Computed values

DFT (r2SCAN) run on an extra Cl atom in amorphous Mo2C, in one cell, at the most stable site, with nearby atoms Mo 2.35, Mo 2.40, Mo 2.42, Mo 2.47, Mo 2.52 Å away, without zero-point energy (remark: not checked against measurements; a site's energy may be too low, if the glass itself settled; a most stable site has a host atom moved to another place, and a lower one may have been missed; a learned potential made the glass) finished: absorption energy per atom at the most stable site relative to Cl2 gas = 0.39 eV
r2SCAN+rVV10 run on Si(111), with one F on each top Si atom, etch step (*Si)SiF3 + Cl2(g) → *SiCl + SiClF3(g) (Cl2 breaking the last Si-Si back bond; once the site has reacted with 2 F2), 1.15 nm² cell (remark: not checked against measurements; an adsorbed atom starts beneath the surface; may include the relief of strain in an etched pit) finished: relative energy of the separated products (separated reactants = 0) = -3.43 eV
HSE06-D3(BJ)//r2SCAN+rVV10 with a ωB97M-V cluster correction run on α-cristobalite SiO2(101) with 4.9 single silanols per nm², reaction O-H* + Ta(OMe)5 → O-Ta(OMe)4* + MeOH (first ligand exchange), 1.63 nm² cell (remark: not checked against measurements) finished: energy change on reactant adsorption (adsorbed minus separated) = -1.48 eV, ΔE from infinitely separated reactants to infinitely separated products = -1.01 eV, E(adsorbed products before desorption) − E(separated reactants) = -2.06 eV, gaseous product desorption energy = 1.04 eV
transition-state theory on r2SCAN+rVV10 run on otherwise clean InAs(001)-β2(2×4) surface, reaction H2(g) + Cl* → H* + HCl(g) (exchange with a surface group; the molecule's H atom bonds to the surface group's Cl atom, and the rest of the molecule stays on the surface) at a surface In atom at the trench's edge, a neighbouring As bears H, 2.96 nm² cell (remark: not checked against measurements; the products lie above the transition state) finished: lg(r/s⁻¹) per free surface site, gas → TS, 1 Torr, 400 °C = -3.9, lg(r/s⁻¹) per free surface site, gas → TS, 1 Torr, 550 °C = -2.6, lg(r/s⁻¹) per free surface site, gas → TS, 1 Torr, 700 °C = -1.6
r2SCAN + T-matrix run on zinc-blende AlAs, aluminum monovacancy (V_Al), charge -3 (remark: not checked against measurements; the defect's scattering is probably a little low; a charged defect's resonance can depend on the cell's size; the change in the bonds probably reaches beyond the atoms calculated; a lower structure may have been missed; this charge state may not be the stable one) finished: lowest phonon scattering resonance frequency (sharp or broad) from phase-shift analysis = 3.3 THz
RPBE//rev-vdW-DF2 run on elementary step SiHCl3(ads) → SiHCl2(ads) + Cl(ads) on CsCl-structured RuSi(110) terminated by both Ru and Si, at Ru precoverage of 16.5 nm⁻², 0.97 nm² cell (remark: not checked against measurements; the program warned about an electronic state; an adsorbed state may be short-lived; it may split as it lands; the surface itself rearranges) finished: reaction energy for separately adsorbed reactants and products = -2.23 eV
r2SCAN molecular dynamics run on (100) germanium substrate, originally bare with buckled dimers in a p(2×2) pattern, that has taken up 6.3 × 10¹⁴ F atoms cm⁻², recoil ejection of GeF from the surface, kick along the outward normal to the group GeF as a whole, which has 3 Ge-Ge bonds to the surface and whose Ge lies 1.64 Å below the highest atom, 1.28 nm² cell at 0 K (remark: not checked against measurements) finished: estimated residual outward kinetic energy of GeF after escape, for a recoil energy of 6.209 eV = 0.34 eV, estimated residual outward kinetic energy of GeF after escape, for a recoil energy of 6.898 eV = 1.10 eV
hybrid DFT (HSE06) run on Si2N2O (Cmc21), point defect Ni_Si, charge -1, spin 3/2, about C1 symmetry, nucleus: N with 2 Si at 1.68 Å and 1 Ni at 1.88 Å, 1.88 Å from the atom with the most spin, mean of 2 alike finished: l = 1 component of the spin population in the atom's PAW sphere = 0.129 electrons
LAK on r2SCAN geometries run on a-GaZnO (Ga:Zn = 2:1), O atom (bonded to 2 Ga and 1 Zn; 3.32 Å from the defect) at an O vacancy holding two H (charge +2; as one H on metal and a hydroxyl; the missing O was bonded to 2 Ga and 2 Zn; nearest metals Ga at 1.7 Å, Ga at 2.3 Å, Zn at 2.4 Å, Zn at 2.5 Å and Ga at 3.5 Å) (remark: such values missed their lab check; a learned potential made the glass) finished: ¹⁷O quadrupolar coupling constant C_Q = 5.38 MHz
DFT (r2SCAN) run on a-InZnO (In:Zn = 2:1), In atom (bonded to 6 O; 3.94 Å from the defect) at an O vacancy holding one H (charge +1; as H on metal; the missing O was bonded to 3 In and 1 Zn; nearest metals Zn at 2.0 Å, In at 2.1 Å, In at 2.2 Å, In at 2.8 Å and In at 3.5 Å) (remark: not checked against measurements; a learned potential made the glass; without the cell's charged background, about 0.2 eV higher per unit of positive charge; with the core hole its sign may differ) finished: In 1s binding energy shift in the initial-state approximation, relative to the In mean in the pristine film = -0.17 eV, In 1s BE shift (initial state only, same atom, defective minus pristine) = 0.02 eV
PBEsol on HSE06 geometries run on h-BN (P63/mmc), N on B's site next to interstitial H, at the measured lattice, charge 0, spin 1/2, about Cs symmetry, nucleus: N with 1 H at 1.00 Å and 2 B at 1.42 Å, 2.41 Å from the atom with the most spin finished: a_iso(¹⁴N) = 1.19 MHz, axial part b of the ¹⁴N hyperfine interaction (A∥ = a_iso + 2b) = 1.72 MHz, integrated spin magnetization in the atom's Voronoi volume = 0.025 electrons
rev-vdW-DF2 run on pristine (100) face of MgO, ordered monolayer of the alcohol C18H38O (R-OH → RO* + H*, R = octadecyl, H* on a surface anion), 3.25 molecules per nm², 2 per cell (remark: protons moved, so the layer isn't quite the equation's product) finished: no. of gauche bonds in tails = 0 per cell, avg. no. of bonds to substrate = 1 per molecule, average O–Mg bond length (molecule–surface) = 2.07 Å
harmonic transition-state theory on r2SCAN+rVV10//rev-vdW-DF2 run on surface reaction Ru(PF3)5(ads) → Ru(PF3)4(ads) + PF3(ads) on Ru(0001) at an initial PF3 coverage of 1.9 nm⁻², 1.59 nm² cell (remark: the same calculation in rev-vdW-DF2 missed its lab check on clean surfaces' barriers; any barrier to entering the layer is left out; the saddle is mainly another motion than the bond's breaking; may be too fast, as any rise to the separated fragments isn't counted; further bonds break past the saddle) finished: log10 of the probability of reaction per impinging gas molecule at 300 °C, provided the layer does not block it = -0.1
harmonic transition-state theory on optB88-vdW//rev-vdW-DF2 run on CC(O)CCHO* → CC(O)CCO* + H* on Ir(100) (remark: the same calculation in rev-vdW-DF2 missed its lab check on barriers) finished: base-10 logarithm of the forward reaction rate constant in s⁻¹ at 200 °C = 2.8, base-10 logarithm of the forward reaction rate constant in s⁻¹ at 300 °C = 4.7, base-10 logarithm of the forward reaction rate constant in s⁻¹ at 400 °C = 6.0, log10 of the reverse rate coefficient in s⁻¹ per surface site at 300 °C, for unit coverages of the reacting species = 4.0
DFT (r2SCAN) run on a-InZnO (In:Zn = 1:2), O atom (bonded to 2 In and 2 Zn; 3.94 Å from the defect) at interstitial H (charge -1; as a hydroxyl; nearest metals Zn at 2.4 Å, Zn at 2.5 Å, In at 2.9 Å, Zn at 3.0 Å and In at 3.1 Å) (remark: such values missed their lab check; a learned potential made the glass; it may ionize in a larger cell; metals trap two of the electrons, and in HSE06 such forms are almost never as stable as charge +1; includes a lasting rearrangement of the glass) finished: ¹⁷O quadrupolar coupling constant C_Q = 2.54 MHz, EFG asymmetry parameter η = 0.88
HSE06 ΔSCF on r2SCAN+rVV10 geometries run on bare (-111) surface of monoclinic ZrO2, Zr atom (bonded to 4 N, and to 2 O of the surface) of intact adsorbed Zr(NMe2)4, coverage 0.75 per nm² (remark: not checked against measurements; at best metastable, as a reacted form is lower; less sure for a transition metal in a compound) finished: zirconium 3d5/2 core-level binding energy shift relative to Zr with 4 N neighbours in gaseous Zr(NMe2)4 = 0.40 eV